clean (100) face of TiN versus amorphous Si3N4 carrying 4.3 NH2 and 4.3 NH groups per square nanometer, initial uptake of (1-ethyl-1,4-cyclohexadiene)(ethylbenzene)ruthenium after the inhibitor pyridine (100 Pa; a full layer wherever it stays), precursor at 10 Pa / transition-state theory on r²SCAN+rVV10 (no better than guessing on published processes) (remark: this method missed its lab check on sticking probabilities; first steps on ideal surfaces, not a film's selectivity; one patch of a glass that a learned potential made; the slab has a lower form; this approach missed its lab check on selectivity; uptake on Si3N4 is rough; uptake on TiN(100) may be too low) / log10 of the uptake rate on TiN(100) over that on Si3N4 (250 °C) -44.4 / log10 of the uptake rate on TiN(100) over that on Si3N4 (350 °C) -37.7
Ru(0001) with a quarter monolayer of atomic oxygen adsorbed at hcp hollows in a (2×2) arrangement, surface Ru atom (bonded to H, O and 9 Ru; 1.1 Å below the adsorbate-free surface's top heavy atom; one of 2 alike) beside reacted AlH3(NMe3) (split into C3H11AlN (on O and Ru) and H (on Ru)), coverage 0.99 per nm² / r²SCAN+rVV10 (remark: other products may be lower) / bond length Ru-H 1.89 Å / bond length Ru-O 2.01 Å / shortest bond length Ru-Ru 2.59 Å / longest bond length Ru-Ru 2.82 Å
Nb3Si2 (P4/mbm), r2SCAN structure / PBEsol + Boltzmann transport with a constant mean free path (remark: the same calculation in r2SCAN missed its lab check) / ordinary weak-field Hall coefficient at 295 K (negative if electron-like) (field along a) -1.60 ×10⁻¹⁰ m³/C / ordinary weak-field Hall coefficient at 295 K (negative if electron-like) (field along c) -3.18 ×10⁻¹⁰ m³/C / ordinary weak-field Hall coefficient at 295 K (negative if electron-like) (averaged over directions) -2.12 ×10⁻¹⁰ m³/C
reaction RhCp(CO)2* → Rh(cyclo[CCHCHCHCH])(CO)2* + H* on Si-terminated MnP-type RhSi(011) (axes b < a < c) / rev-vdW-DF2 / C-H distance in the transition state (breaking bond) 1.63 Å / magnitude of the transition state's imaginary frequency (rigid slab) 701 cm-1 / net Bader charge on the adsorbate in the transition state -0.41 e / zero-point correction to the forward barrier -0.14 eV
Si-terminated Mo3Si(110) slab with Ni substituted at one Si site 3.2 Å below the surface / r²SCAN+rVV10 on rescaled rev-vdW-DF2 geometries (remark: the same calculation in rev-vdW-DF2 missed its lab check on pure metals) / substitution energy (Ni taken from ferromagnetic solid Ni, Si returned to solid Si) 1.24 eV
cubic diamond (carbon), Mo_{C} defect, charge +1, 1 unpaired electron, no free-carrier scattering / PBEsol (partly with r²SCAN force constants) + T-matrix and Boltzmann transport (remark: the same calculation in r2SCAN missed its lab check on dopants that give free carriers; leaves out scattering by the defect's spin or reorientation; rough, as its electronic state depends on the k-points; sensitive to a small gap between the defect's levels) / threshold defect concentration (lowering the lattice thermal conductivity at 300 K by 10%) 5.7e+17 cm⁻³ / threshold defect concentration (lowering the lattice thermal conductivity at 300 K by 50%) 1.1e+19 cm⁻³
non-crystalline In–Ga–Zn oxide with [In]:[Ga]:[Zn] = 4:2:3, O atom (bonded to 2 In and 2 Zn; 3.37 Å from the defect) at interstitial H (charge -1; as a hydroxyl; nearest metals Zn at 2.3 Å, Zn at 2.5 Å, Zn at 2.7 Å, In at 2.7 Å and In at 2.8 Å) / LAK on r²SCAN geometries (remark: such values missed their lab check; a learned potential made the glass; it may ionize in a larger cell; metals trap two of the electrons, and in HSE06 such forms are almost never as stable as charge +1) / quadrupole coupling C_Q of ¹⁷O 2.70 MHz
bare Cu(111), O atom (bonded to C, and to Cu of the surface) of intact adsorbed benzaldehyde, coverage 1.14 per nm² / RPBE ΔSCF on r²SCAN+rVV10 geometries (remark: its lab check passed, but had no case like this) / core-level O 1s binding energy (from the Fermi level, calibrated to one measured line) 530.29 eV
O2* → 2 O* on Cp-precovered Rh(111) (1.9 Cp/nm²), 1.57 nm² cell / harmonic transition-state theory on r²SCAN+rVV10//rev-vdW-DF2 (remark: the same calculation in rev-vdW-DF2 missed its lab check on clean surfaces' barriers; the slab's lower magnetic state isn't used) / log10 of the forward rate constant in s⁻¹ (200 °C) 11.7 / log10 of the forward rate constant in s⁻¹ (300 °C) 11.9 / log10 of the forward rate constant in s⁻¹ (400 °C) 12.1 / log10 of the backward rate constant in s⁻¹ (300 °C, per site at unit coverages) -11.6
amorphous In-Ga-Zn oxide (In:Ga:Zn = 1:1:4), O atom (of a hydroxyl; neighbours Zn at 2.20 Å (which has 6 O), In at 2.22 Å (5 O), Zn at 2.30 Å (4 O), In at 2.53 Å (5 O); H at 0.984 Å; 0.98 Å from the defect) at interstitial H (charge -1; as a hydroxyl; nearest metals Zn at 2.2 Å, Zn at 2.7 Å, In at 2.7 Å, Zn at 2.7 Å and Zn at 2.8 Å) / HSE06 ΔSCF on r²SCAN geometries (remark: a learned potential made the glass; it may ionize in a larger cell; metals trap two of the electrons, and in HSE06 such forms are almost never as stable as charge +1; without the cell's charged background, about 0.2 eV higher per unit of positive charge) / core-level O 1s binding-energy shift (relative to its element's mean in the defect-free film) 0.62 eV
cobalt (No. 225), Mn_{Co} defect / PBEsol (remark: the same calculation in RPBE missed its lab check) / isotropic principal value of the elastic dipole (positive if it expands the crystal) 2.8 eV
dehydrated amorphous SiO2 surface exposing strained silicon atoms and bearing 1.4 free OH groups per square nanometer, surface O atom (bonded to Si, and to Si of the adsorbate; 0.9 Å below the adsorbate-free surface's top heavy atom) beside reacted SiH3(NiPr2) (split into C6H16NSi (on O) and H (on Si)), coverage 0.69 per nm² / HSE06 ΔSCF on r²SCAN+rVV10 geometries (remark: its lab check passed, but had no case like this; one small patch, and a learned potential made the glass; the surface is metastable, as it has a lower form; other products may be lower) / core-level O 1s binding energy (from the vacuum level of the adsorbate-free surface, calibrated to one measured line) 537.46 eV / core-level O 1s binding-energy shift (relative to the substrate's own line) -0.70 eV
m-hafnium dioxide, H_{i}-H_{i}, charge -1, spin 1/2, about Ci symmetry, nucleus: Hf with 7 O at 2.04 to 2.25 Å, 4.39 Å from the atom with the most spin, mean of 2 alike / r²SCAN on HSE06 geometries (remark: hardly checked against measurements for such a metal; this charge is never the stable one; the orbital term is left out, and may be large; the isotropic part lacks core polarization) / isotropic ¹⁷⁷Hf hyperfine coupling a 16.6 MHz / axial ¹⁷⁷Hf hyperfine coupling b (A∥ = a + 2b) 0.38 MHz
SiCl4 on the 2×1 Si(100) surface, each dimer half NH2- and half H-terminated, with the NH2 ends all on one side of the row, coverage 0.85 per nm², intact / r²SCAN+rVV10 (remark: not checked against measurements) / adsorption energy (negative if bound) -0.41 eV
clean (110) facet of W, H2 adsorbed on a full inhibitor layer of acetic acid (bound by AcOH → C2H3O2* + ½ H2; 7.4 per nm²), 1.48 nm² cell, gas at 10 Pa / transition-state theory on optB88-vdW//r²SCAN+rVV10 (remark: r2SCAN+rVV10 missed its lab check on layers' densities and losses) / log10 of the equilibrium fractional coverage by the intact molecule, ignoring reactions (250 °C) -7.2
amorphous InGaZnO4 (cooled at 3 K/ps), O atom (of a hydroxyl; neighbours Zn at 1.96 Å (which has 4 O), In at 2.17 Å (6 O); H at 0.983 Å; 0.98 Å from the defect) at interstitial H (charge +1; as a hydroxyl; nearest metals Zn at 2.3 Å, Ga at 2.4 Å, In at 2.5 Å, In at 2.8 Å and Zn at 3.0 Å), 1 eV broadening, energy scale calibrated to ZnO's measured peak / r²SCAN with a full core hole (remark: not checked against measurements; a learned potential made the glass; includes a lasting rearrangement of the glass) / peak cross-section of the O K-edge absorption (1st of 2 peaks) 1.05 Mb / peak cross-section of the O K-edge absorption (2nd of 2 peaks) 1.66 Mb
reactant complex of the gas-phase reaction HfCp2Cl2 + SiH(OSiH3)3 → HfHCp2Cl + SiCl(OSiH3)3, singlet; second reactant: a molecular model of a hydride; surface modeled: silica / r²SCAN-D4//ωB97X-D3(BJ) (remark: not checked against measurements) / enthalpy at 298 K relative to the separated reactants -23.0 kJ/mol
amorphous In-Ga-Zn oxide (In:Ga:Zn = 3:1:1), Ga atom (bonded to 5 O; 3.81 Å from the defect) at an O vacancy holding one H (charge -1; as H on metal; the missing O was bonded to 2 In and 2 Zn; nearest metals Ga at 1.6 Å, In at 1.6 Å, Zn at 2.1 Å, Ga at 3.2 Å and Zn at 3.4 Å) / r²SCAN (remark: such values missed their lab check; a learned potential made the glass; it may ionize in a larger cell; metals trap two of the electrons, and in HSE06 such forms are almost never as stable as charge +1) / quadrupole coupling C_Q of ⁷¹Ga 13.0 MHz / field-gradient asymmetry η 0.49
gas-phase dissociative ionization e⁻ + C6H5Cl → Ph + Cl⁺ + 2 e⁻, parent molecule: chlorobenzene / r²SCAN-D4//ωB97X-D3(BJ) / thermochemical threshold energy at 0 K 17.04 eV
titanium (No. 194), C atoms dispersed at random in the lattice interstices, 12.0 per 100 lattice sites / PBEsol / density of states at the Fermi level 0.90 states/(eV atom)
bare (100) face of TiN, reaction Ru(PhEt)(Et-chd) → Ru(PhEt)* + Et-chd* (Ru(PhEt)(Et-chd) = (1-ethyl-1,4-cyclohexadiene)(ethylbenzene)ruthenium) at a full inhibitor layer of ethanol (bound by EtOH → C2H5O* + ½ H2; 6.7 per nm²), less one molecule per cell,, 1.78 nm² cell, gas at 10 Pa / transition-state theory on rev-vdW-DF2//r²SCAN+rVV10 (remark: not checked against measurements; from a constrained structure, not a true saddle; its electronic state is in doubt; the final products' energy is unknown; with estimated vibrations) / log10 of the net rate per site in s⁻¹, ignoring competing reactions (150 °C) -63.1 / log10 of the net rate per site in s⁻¹, ignoring competing reactions (250 °C) -51.3 / log10 of the net rate per site in s⁻¹, ignoring competing reactions (350 °C) -43.2
Si substituting for Al at the coincidence interface of Al3Sc(111) with Ta-terminated WC-type TaN(0001), substituting for Al 3.6 Å from the interface plane, one solute atom per 0.87 nm², matched at 1:4 surface cells, rotated by 0°, TaN strained by -1.6% and -1.6% / r²SCAN (remark: not checked against measurements; an idealized interface, with no sites tried inside the TaN) / segregation energy from a substitutional site in bulk Al3Sc (negative if bound) -0.21 eV
bare m-WO3(001) with adsorbed H2S, coverage 0.92 per nm², intact / RPBE-D3//r²SCAN+rVV10 (remark: not checked against measurements) / adsorption energy (negative if bound) -0.69 eV
H2O2-induced Ge–Ge bond oxidation in a Ge(OH)3-GeH3 cluster modeling elemental Ge under aqueous conditions, 3 further explicit waters, etchant at 1 mol/L, multistep oxidation / ωB97M-V/SMD//B3LYP-D4 (remark: this method missed its lab check; ωB97M-V's barriers for Ge and SiGe are far above those from measured etch rates) / gas-phase electronic part of the Gibbs energy barrier at 25 °C -47.6 kJ/mol / continuum solvation part of the Gibbs energy barrier at 25 °C 109.3 kJ/mol / zero-point part of the Gibbs energy barrier at 25 °C 4.8 kJ/mol / thermal enthalpy part of the Gibbs energy barrier at 25 °C -4.6 kJ/mol / entropic (-TΔS) part of the Gibbs energy barrier at 25 °C 63.2 kJ/mol